First-principles data

Compound	Symmetry	Method	Magnetic moment per atom [μ_B/atom]
NiBa2H5	#107	r2SCAN meta-GGA	0.00